First-principles data

Ir(CH$_2$CHCH$_2$)$_3$* + O* → Ir(CH$_2$CHCH$_2$)$_2$(CH$_2$CCH$_2$)* + OH* on Ir(111) (5.0 O/nm² precoverage), 1.61 nm² of surface per periodic cell / optB88-vdW//rev-vdW-DF2 (remark: the same calculation in rev-vdW-DF2 missed its lab check on clean surfaces' barriers) / reaction barrier referenced to the separately adsorbed reactants: 0.89 eV